First-principles data

Within PBEsol ΔSCF on r2SCAN+rVV10 geometries, a surface Rh atom (bonded to 9 Rh, and to C of the adsorbate; 0.1 Å above the adsorbate-free surface's top heavy atom; one of 3 alike) beside reacted Co(CO)3(NO) (split into C2CoNO3 (on Rh) and CO (on Rh)) on bare Rh(111) (coverage 1.01 per nm²) (remark: its lab check passed, but had no case like this; other products may be lower) is found to have a core-level Rh 3d5/2 binding energy (from the Fermi level, calibrated to one measured line) of 306.90 eV and a core-level Rh 3d5/2 binding-energy shift (relative to the substrate's own line) of -0.32 eV.